HoZrN2 (space group R-3m); r²SCAN (remark: 4f moments left out); net moment 0.00 μB/atom
Li2PdH4 (space group I4/mmm); r²SCAN; net moment 0.00 μB/atom
Zr5SiBi3 (space group P63/mcm); r2SCAN+rVV10; net moment 0.00 μB/atom
LiAlF4 (space group Cccm); PBE0; net moment 0.00 μB/atom
ThHf(CN2)N2 (space group P3m1); r²SCAN; net moment 0.00 μB/atom
BeThB2O6 (space group Pca21); r²SCAN; net moment 0.00 μB/atom
SrLa2Sn2As4 (space group P-3m1); r2SCAN+rVV10; net moment 0.00 μB/atom
InOOH-type ScO(OH); r2SCAN+rVV10; net moment 0.00 μB/atom
ThBiPo (space group I4/mmm); r2SCAN+rVV10; net moment 0.00 μB/atom
BaCd3Ge2 (space group P6/mmm); r²SCAN; net moment 0.00 μB/atom
CuAl (space group P213); r²SCAN; net moment 0.00 μB/atom
NaLiAg2Te2 (space group Pmn21); r2SCAN+rVV10; net moment 0.00 μB/atom
LuInF6 (space group Fm-3m); r²SCAN; net moment 0.00 μB/atom
Cd2InTe2I3 (space group P3m1); r2SCAN+rVV10; net moment 0.00 μB/atom
Ga13Sb10H3Te3 (space group Cm); r2SCAN+D4; net moment 0.00 μB/atom
Lu4SnCN2 (space group P3m1); r²SCAN; net moment 0.00 μB/atom
Sr3Sc2O5I2 (space group Cmmm); r2SCAN+rVV10; net moment 0.00 μB/atom
YbNiBC (space group P4/nmm); r²SCAN; net moment 0.00 μB/atom
wurtzite BP; PBE0; net moment 0.00 μB/atom
PtBeSi (space group Pnma); r²SCAN; net moment 0.00 μB/atom
YRu2RhB (space group P4/mmm); PBEsol; net moment 0.00 μB/atom
Li2RhGe (space group F-43m); r²SCAN; net moment 0.00 μB/atom
ScCrC2 (space group Pmmn); PBEsol (remark: the magnetic order is undecided); net moment 0.13 μB/atom
Zr2In2Pb5C (space group P-3m1); r²SCAN; net moment 0.00 μB/atom
PbIBr (space group Pmn21); rev-vdW-DF2; net moment 0.00 μB/atom
TaNiTe5 (space group Cmcm); r2SCAN+rVV10; net moment 0.00 μB/atom
Sc3SnB (space group Pm-3m); r²SCAN; net moment 0.00 μB/atom
YPd2Zn3 (space group P6/mmm); r²SCAN; net moment 0.00 μB/atom
θ-CuAl2 (space group I4/mcm); r²SCAN; net moment 0.00 μB/atom
ThRh6As4 (space group P-6m2); r²SCAN; net moment 0.00 μB/atom
Zr2TiN3 (space group I4/mmm); PBE; net moment 0.00 μB/atom
RuRhSb2 (space group P21); r²SCAN; net moment 0.00 μB/atom